DFT results

We ran DFT-PBEsol on monoclinic NiAgCu₄ (space group Cm, No. 8) and found that its density of states within about 0.2 eV of the Fermi level is 0.405 states/eV per atom.
We ran DFT-r2SCAN on hexagonal MoN (space group P6₃/mmc, No. 194) (+3% (0001) biaxial strain, out-of-plane dimension fixed) and found that its density of states within about 0.2 eV of the Fermi level is 0.413 states/eV per atom.